Q: What does r2SCAN give for selenium-site tellurium (next to 6 La) in La₄Se₅Y (I4/mmm, tetragonal) (substitution level 1/25)?
A: The substitution energy is 1.11 eV.

Task: estimate the r²SCAN+D3(BJ) result for sulfur-site selenium (site 2 of 3) in In₂S₃ (Pbam, orthorhombic) (substitution level 1/24).
Answer: substitution energy 0.22 eV

Task: estimate the rVV10 result for silicon-site molybdenum in orthorhombic Se₂Si (substitution level 1/12).
Answer: substitution energy 1.46 eV

Task: estimate the r2SCAN result for In substituting for Au in MgYAu2 (Fm-3m) (1 in 16).
Answer: substitution energy 0.73 eV

Task: estimate the LAK result for O substituting for Se in alpha-GeSe (Pnma) (1 in 16) (remark: doubtful: it includes the strain energy of another functional's geometry).
Answer: substitution energy -1.52 eV

Task: estimate the r²SCAN+rVV10 result for Se substituting for S in Ti7As2S2 (Imm2) (1 in 6).
Answer: substitution energy 0.99 eV

Q: What does vdW-DF-C09 give for N substituting for O (next to 1 Bi) in KBa2BiO5 (Immm) (1 in 20) (remark: doubtful: it includes the strain energy of another functional's geometry)?
A: The substitution energy is 4.54 eV.

Q: What does PBEsol give for niobium-site vanadium in C₅NbSi₃W (P3m1, trigonal) (substitution level 1/4)?
A: The substitution energy is -0.16 eV.

Q: What does optB88-vdW give for Nb substituting for Ta (next to 13 Ta and 1 Te) in a sheet of Ta5Te2 (1 in 20) (remark: doubtful: it includes the strain energy of another functional's geometry)?
A: The substitution energy is -0.03 eV.

Q: What does r2SCAN give for germanium-site copper (site 2 of 2) in Ge₂S₃Sb₄Te₅ (Cm, monoclinic) (substitution level 1/6) (remark: doubtful: it includes the strain energy of another functional's geometry)?
A: The substitution energy is 0.46 eV.

Task: estimate the r²SCAN+SOC result for yttrium-site hafnium (site 1 of 2) in InN₆Sc₂Y₃ (C2/m, monoclinic) (substitution level 1/9).
Answer: substitution energy -0.54 eV

Q: What does PET-OMAD-S (machine-learned potential) give for selenium-site phosphorus (3-fold site) in BCuSe₂ (C2/m, monoclinic) (substitution level 1/16)?
A: The substitution energy is 0.53 eV.